1. Mg₃Te₂S (space group Cc), ε_biax = -0.75% in the (001) plane: HSE06 computed smallest direct gap 3.236 eV